Calculated properties

* Pb2ZnO2BrCl (Cm): DFT-HSE06 (remark: doubtful: it includes the strain energy of another functional's geometry) energy of mixing from Pb2ZnO2Br2 and Pb2ZnO2Cl2 in the C2/m structure 1.309 meV/atom